Calculated properties

- anatase (titania), argon interstitial migration, path: the lowest for long-range travel, charge 0: r2SCAN (remark: a rival form or path lies close; it may have changed its form; not checked against measurements) migration barrier at a hydrostatic volumetric strain of +1.5% 0.502 eV, migration energy at +2% biaxial strain in the (001) plane 0.621 eV